Within r²SCAN, a Ga atom (bonded to 4 O; 3.07 Å from the defect) at an O vacancy (charge +2; the missing O was bonded to 2 Ga and 1 Zn; nearest metals Zn at 2.8 Å, Ga at 3.0 Å, Ga at 3.1 Å, Ga at 3.1 Å and Zn at 3.1 Å) in amorphous InGaZnO4 of low density (5.24 g/cm³) (remark: not checked against measurements; a learned potential made the glass; includes a lasting rearrangement of the glass; without the cell's charged background, about 0.2 eV higher per unit of positive charge; with the core hole its sign may differ) is found to have an initial-state Ga 1s binding energy relative to the average for gallium in the defect-free film of 0.30 eV and a Ga 1s binding energy shift in the initial-state approximation, relative to the same atom without the defect of 0.34 eV.